| Crystal | Space group | Method | Stiffness matrix element C46 [GPa] |
|---|---|---|---|
| monoclinic Sn2SeS3 | No. 6 | r2SCAN+rVV10 and r2SCAN | -0.9 |